monoclinic AlGaN4Zn3 [Cc, no. 9], Ge_Al, 25% Ge
functional: r2SCAN+D3(BJ)
theoretical width of the largest electronic gap close to EF: 0.974 eV
theoretical energy gap between occupied and unoccupied states: 0.000 eV

HfV3Ga2N2 [P3m1], P substituting for N (next to 3 Hf and 3 V), 1 in 8
functional: DFT (r2SCAN)
substitution energy: 2.83 eV

trigonal AlAsInSb [P3m1, no. 156], As_In^{0}, 36-atom cell, from the pure elements
functional: hybrid DFT (HSE06)
remark: doubtful: it includes the strain energy of another functional's geometry
defect formation energy: 1.96 eV

SrRu2Ge2 [I4/mmm]
functional: OFR2
remark: doubtful: it includes the strain energy of another functional's geometry
E_form: -0.49 eV/atom

F4NiSr, (010)-oriented slab, about 7 Å thick (on the ordered crystal's own axes), with Br for the outermost F
functional: DFT (r2SCAN)
net magnetization: 0.33 μ_B/atom

tetragonal ClHgIn [I4/mmm, no. 139], Cd_In, 1 in 10
functional: hybrid DFT (HSE06)
remark: doubtful: it includes the strain energy of another functional's geometry
substitution energy: 0.59 eV

orthorhombic Ir2Ta [Cmmm, no. 65]
functional: DFT-PBEsol
mean atomic volume: 15.1 Å³ per atom

monoclinic CdMgO3Zn [C2/m, no. 12]
functional: DFT (LDA)
remark: doubtful: it includes the strain energy of another functional's geometry
E_form: -2.13 eV/atom

K6CdTe4 [P63mc]
functional: DFT (r2SCAN)
a-axis length: 11.10 angstrom
lattice parameter c: 8.374 angstrom

tetragonal CaPd2Zn2 [I4/mmm, no. 139], V_Zn^{0} (4-fold site), 30-atom cell, from the pure elements
functional: DFT (r2SCAN)
defect formation energy: 1.16 eV

monoclinic In4N6ScY [C2/m, no. 12]
functional: DFT (r2SCAN)
hole effective mass (harmonic mean over directions): 0.476 m_e
arithmetic mean of the Voigt and Reuss shear moduli: 105.3 GPa
Hill Young's modulus EH: 265.2 GPa
mixing energy relative to ScIn2N3 and YIn2N3 in the Immm structure: 3.076 meV/atom
Hill-averaged Poisson ratio: 0.260
longitudinal sound velocity vl (polycrystalline): 6.660 km s⁻¹

tetragonal Be2CaN2(100) surface [I4/mcm, no. 140], 11.1 Å film
functional: TASK
theoretical minimum vertical band gap: 3.652 eV

orthorhombic BaO6SrTi2 [Imm2, no. 44]
functional: rigid-ion Morse (force field)
remark: doubtful
mixing energy relative to BaTiO3 and SrTiO3 in the Amm2 structure: 5.878 meV/atom

tetragonal NbTa2 [I4/mmm, no. 139], O_i^{0}, 27-atom cell, Nb-rich
functional: BEEF-vdW
remark: doubtful: it includes the strain energy of another functional's geometry
defect formation energy: -3.42 eV

tetragonal CaMg2Pd9 [P4/mmm, no. 123], V_Pd^{0} (site 1 of 4), 24-atom cell
functional: DFT-PBEsol
near-Fermi-level density of states (DOS, window half-width ≈ 0.4 eV): 0.784 states/eV per atom

orthorhombic Cr2MnO8W [Cmmm, no. 65]
functional: DFT (r2SCAN)
remark: not the ground state
near-Fermi-level density of states (DOS, window half-width ≈ 0.4 eV): 0.233 states/eV per atom
spin polarisation in the vicinity of the Fermi level: 96.34 %
max. atomic spin moment ms: 2.928 Bohr magnetons

H8CdC4N6S4 [P-1], neutral C vacancy (2-fold site), 46-atom cell
functional: DFT (LDA)
total spin magnetic moment of the cell: 2 Bohr magnetons
max. atomic spin moment ms: 0.905 Bohr magnetons

trigonal N2OTi6 [P-31m, no. 162]
functional: PBEsol+DMFT
largest persistent d-electron local moment in the paramagnet: 0.123 Bohr magnetons
maximum short-time (τ = 0) d-shell moment: 1.549 Bohr magnetons
effective mass enhancement: 1.190

monoclinic Cd4GeO8Si [P2/m, no. 10]
functional: GW (G₀W₀@r2SCAN)
theoretical width of the largest electronic gap close to EF: 2.211 eV
theoretical energy gap between occupied and unoccupied states: 2.211 eV

Cu2HgSnTe4 [I-42m], Sb substituting for Cu, 1 in 10
functional: DFT (r2SCAN)
a-axis length: 6.334 angstrom
lattice parameter c: 12.54 angstrom
average distance from the dopant site to its 4 nearest neighbors: 3.005 angstrom
relative change in volume per atom: 3.862 %

orthorhombic CCr2Lu2Si2 [Fmmm, no. 69]
functional: PET-OMat-S (machine-learned potential)
mean atomic volume: 15.5 Å³ per atom

tetragonal GeSi3(100) surface [P-4m2, no. 115], 13.6 Å film, hydrogen-capped
functional: hybrid DFT (HSE06)
EA: 3.45 eV

orthorhombic B4Mg [Pnma, no. 62], Bi_Mg, 1 in 8
functional: DFT (LDA)
theoretical energy gap between occupied and unoccupied states: 0.000 eV

rhombohedral GaIr3La2 [R-3m, no. 166], V_Ga^{0}, 24-atom cell
functional: hybrid DFT (HSE06)
near-Fermi-level density of states (DOS, window half-width ≈ 0.4 eV): 0.434 states/eV per atom